DFT results

1. PdRb2F2Cl2 (Pmm2), cesium substitutional on rubidium (CsRb) (site 2 of 2), site fraction 1/8: DD-r²SCANH (remark: doubtful) calculated widest band gap in the vicinity of the Fermi level 6.058 eV
2. Al2Au2Y (I4/mmm), neutral vacant yttrium site (VY), 25-atom host supercell: HSE06 density of states within about 0.4 eV of the Fermi energy 0.418 states/eV per atom
3. BaSn2Ge (I-42m): HSE06 calculated bandgap energy 0.00 eV
4. PtHf6Te2 (P-62m): PBEsol volume 20.5 Å³/atom
5. Na2ThP2 (P-3m1), (11-20) surface, 10.9 Å film: HSEsol electron affinity (EA) 2.54 eV
6. Al5PtCo2Ir2 (C2/m), neutral vacant aluminum site (VAl) (next to 6 Al, 3 Co, 3 Ir and 2 Pt), 30-atom host supercell: r2SCAN density of states within about 0.4 eV of the Fermi energy 0.354 states/eV per atom
7. Ti4IrAu (P4/mmm), (110) surface, 8.6 Å film: LDA density of states within about 0.2 eV of the Fermi energy 1.246 states/eV per atom
8. InSc3N4(010) surface (Pmmn), d_slab = 11.3 Å: PBEsol electron affinity (EA) 3.28 eV
9. VW2Ta2C5 (I4/mmm): r2SCAN lattice parameter a 3.097 Å, cell parameter along the c axis 21.79 Å, crystallographic density Dx 13.36 g cm⁻³, average nearest-neighbor distance 2.123 Å, minimum nearest-neighbour distance 2.056 Å
10. Pt2YCa(110) surface (Fm-3m), d_slab = 7.3 Å: HSEsol density of states within about 0.2 eV of the Fermi energy 0.403 states/eV per atom
11. TaRu5Si4 (P4/mmm), (110) surface, 4.1 Å film: PBEsol density of states within about 0.2 eV of the Fermi energy 0.853 states/eV per atom
12. PtMoHf2 (P4/mmm), zirconium substitutional on hafnium (ZrHf), site fraction 1/16: r2SCAN lattice parameter a 3.336 Å, cell parameter along the c axis 6.489 Å, average distance from the dopant site to its 14 nearest neighbors 3.062 Å, ΔV/V (per-atom volumes) 0.167 %
13. UPS(100) surface (P4/nmm), d_slab = 14.8 Å: LDA+SOC total magnetic moment per atom 0.26 μ_B/atom
14. Rb4CaCdSn2 (C2/m): LAK (remark: doubtful: the gap is so narrow that the bands may be crossed or inverted) calculated bandgap energy 0.06 eV
15. GaRuHf(10-10) surface (P-62m), d_slab = 18.2 Å: AM05 density of states within about 0.2 eV of the Fermi energy 0.524 states/eV per atom
16. GaCo8(001) surface (I4/mmm), d_slab = 7.0 Å: HSE06 (remark: doubtful: the cells may be in different spin or electronic states, so their differences needn't come from the stated change) workfunction 4.14 eV